Computed values

* rhombohedral Mn₃WO₆ in R3: HSE06 calculated bandgap energy 2.82 eV
* rhombohedral Li₂MgVH₆ in R3: r2SCAN maximum atomic magnetic moment μ_max 1.77 μB, volume magnetization μ0M 0.39 T, lowest energy among non-FM spin configurations, referenced to FM 6 meV per magnetic atom
* tetragonal Mg₈O₈S₃ in P4̄: r2SCAN+rVV10 magnetic moment per atom 0.00 Bohr magnetons per atom
* rhombohedral CsK₂Ag₃Bi₂ in R3̄m: r2SCAN+rVV10 magnetic moment per atom 0.00 Bohr magnetons per atom
* rhombohedral Na₂BiRuO₆ in R3̄: r2SCAN formation energy per atom -1.33 eV atom⁻¹
* monoclinic KCoF₄ in C2/c: r2SCAN+U largest altermagnetic band splitting 0.10 eV, mean altermagnetic band splitting 0.021 eV, energy by which the lowest altermagnetic ordering is favored over its best non-AM competitor 0.7 meV per magnetic atom
* orthorhombic NbI₂Cl₂ in Immm: rev-vdW-DF2 ρ_calc 4.64 g/cm3, E_hull (compound itself excluded from the hull) -19 meV/atom
* orthorhombic Mg₅NiMnO₈ in Immm: r2SCAN+U cell volume per atom 9.5 Å³/atom
* monoclinic tetraphosphorus nonaoxide in Cc: r2SCAN+D4 magnetic moment per atom 0.00 Bohr magnetons per atom
* Li3Cr2Os3O12 in R3: r2SCAN formation energy per atom -1.73 eV atom⁻¹
* rhombohedral Ba₂MgAs₂O₆ in R3̄m: r2SCAN electronic part of the relative permittivity at the r²SCAN level 3.86
* tetragonal BiThUN₂ in P4/nmm: r2SCAN calculated bandgap energy 0.00 eV
* Na3SrBiO5 in P-1: r2SCAN formation energy per atom -1.81 eV atom⁻¹
* triclinic Na₇Bi₃O₁₀ in P1̄: r2SCAN+D3 cell volume per atom 13.2 Å³/atom
* trigonal VSiF₆ in P3̄1c: r2SCAN+U ρ_calc 3.64 g/cm3, E_hull (compound itself excluded from the hull) 8 meV/atom
* orthorhombic sodium hydroxide in Cmcm: r2SCAN magnetic moment per atom 0.00 Bohr magnetons per atom